Within DFT (r2SCAN), vanadium tantalum niobium selenide (VTa2NbSe8) in Pmmm, No. 47 is found to have an electronic density of states near the Fermi level (within about 0.4 eV) of 0.497 states/eV per atom, a spin polarization around the Fermi energy of 29.48 % and a maximum atom-resolved spin moment of 1.726 μ_B.
scandium tantalum germanide (ScTaGe4) in F222, No. 22 (+1.6% uniaxial strain along [100]) was studied in DFT-PBEsol, where its electronic density of states near the Fermi level (within about 0.2 eV) equals 0.354 states/eV per atom.
Within RPBE, CoNi3Sn4 intermetallic in R3, No. 146 is found to have a V/N of 17 Å^3/atom.
Within DFT-PBE, TiTa5Al6 intermetallic in P2/m, No. 10 (at 12 GPa) is found to have a V/N of 16 Å^3/atom.
Within DFT-PBEsol, ErNi2B2C in I4/mmm, No. 139 is found to have a formation enthalpy of -0.5 eV/atom.
Within DFT-PBEsol, AgIn4AuSn4 intermetallic in C2, No. 5 is found to have a V/N of 24 Å^3/atom.
Within DFT (r2SCAN), indium yttrium nitride (In5YN6) in P31m, No. 157 is found to have an electron effective mass m* of 0.12 m_e.
ordered Sn0.5Ge0.5Se0.5Te0.5 in Pm, No. 6 was studied in HSE06@PBE, where its theoretical band gap equals 0.8 eV.
Within PET-OMat-S (machine-learned potential), MnGaGe in P4/nmm (+0.5% biaxial strain in the (100) plane) is found to have an energy relative to the unstrained structure of 0.338 meV/atom and an average in-plane stress (tensile positive) of 0.722 GPa.
W4Mo3 in Fmmm was studied in EAM (force field), where its K_0 equals 295 GPa.
TiSiC2 in P3m1 was studied in DFT-PBE (remark: doubtful), where its electron effective mass m* equals 0.92 m_e.
BiAsN2F2 in C2/c was studied in PBE+D3(BJ), where its V/N equals 15 Å^3/atom.
Within SevenNet-0 (machine-learned potential), PbSrZrSnO6 in F-43m, No. 216 is found to have a minimum optical phonon frequency ω_min at the Γ point (imaginary modes negative) of -157.4 cm⁻¹.
Within DFT (LDA), hafnium niobium oxide (HfNbO4) in P-4m2, No. 115 is found to have an electronic density of states near the Fermi level (within about 0.2 eV) of 0.631 states/eV per atom.
Within Stillinger-Weber (force field), ordered Hg0.8Zn0.2Te in R3m, No. 160 is found to have a V/N of 33 Å^3/atom.
Within DFT (r2SCAN), niobium tungsten oxide (NbWO4) in Cmmm, No. 65 (-1.6% uniaxial strain along [100]) is found to have an energy relative to the unstrained structure of 5.553 meV/atom and a uniaxial stress (tension positive) of -9.710 GPa.